Simulation summary

According to r2SCAN, MgLaSiPS₆ (R3, #146) has an ion-clamped dielectric constant (r²SCAN) of 4.75.
At the r2SCAN level, Zn₃Ge₅Re₄O₆N₁₀ (R3m, #160) shows an ion-clamped dielectric constant (r²SCAN) of 7.15.
According to r2SCAN, Ba3Lu2O5I2 (I4/mmm) has an ion-clamped dielectric constant (r²SCAN) of 3.95.
According to r2SCAN, CsBaSr2Mg7Al9N16 (P1) has an ion-clamped dielectric constant (r²SCAN) of 4.93.
At the r2SCAN level, TiPb₂GeO₆ (Fm3̄m, #225) shows an ion-clamped dielectric constant (r²SCAN) of 6.58.
At the r2SCAN level, Ba2SiS4 (P21/m) shows an ion-clamped dielectric constant (r²SCAN) of 4.53.
According to r2SCAN, ScBi₃S₆ (P2₁/c, #14) has an ion-clamped dielectric constant (r²SCAN) of 10.58.
According to r2SCAN, Ba3Ge4Te (I4/mcm) has an ion-clamped dielectric constant (r²SCAN) of 9.88.
At the r2SCAN level, LaNb3O6 (P6322) shows an ion-clamped dielectric constant (r²SCAN) of 8.27.
At the r2SCAN level, copper thiophosphate (Pmn2₁, #31) shows an ion-clamped dielectric constant (r²SCAN) of 8.70.
According to r2SCAN, SnHfO₄ (Pmmm, #47) has an ion-clamped dielectric constant (r²SCAN) of 4.25.
According to r2SCAN, Sr₃Ga₃Ge₂TaO₁₄ (P321, #150) has an ion-clamped dielectric constant (r²SCAN) of 3.38.
According to r2SCAN, Li5CuO4 (C2/m) has an ion-clamped dielectric constant (r²SCAN) of 4.05.
At the r2SCAN level, In₇Cd₂Ag₄Li₆AsSe₄S₁₆ (I4̄, #82) shows an ion-clamped dielectric constant (r²SCAN) of 6.13.
At the r2SCAN level, Sc₃Ge₆SbTe₁₂ (P1̄, #2) shows an ion-clamped dielectric constant (r²SCAN) of 19.42.
According to r2SCAN, U₂Sr₃N₆ (C2/m, #12) has an ion-clamped dielectric constant (r²SCAN) of 7.67.
According to r2SCAN, BeGeTeO₆ (P4₂nm, #102) has an ion-clamped dielectric constant (r²SCAN) of 4.07.
According to r2SCAN, Al₆Ca₂O₁₁ (Pnnm, #58) has an ion-clamped dielectric constant (r²SCAN) of 2.90.
According to r2SCAN, BaTa2O6 (Pbam) has an ion-clamped dielectric constant (r²SCAN) of 4.51.
According to r2SCAN, B₂AsP (Pna2₁, #33) has an ion-clamped dielectric constant (r²SCAN) of 9.03.
At the r2SCAN level, Ir₂OsTi₂Ge₂ (I4̄2d, #122) shows an ion-clamped dielectric constant (r²SCAN) of 25.40.
According to r2SCAN, ZnLiSiPN₄ (I4̄, #82) has an ion-clamped dielectric constant (r²SCAN) of 4.40.
According to r2SCAN, Li3CuGa2Al2Ge8N16 (P1) has an ion-clamped dielectric constant (r²SCAN) of 5.10.
At the r2SCAN level, LiBa2Th2ONF8 (I-4m2) shows an ion-clamped dielectric constant (r²SCAN) of 3.22.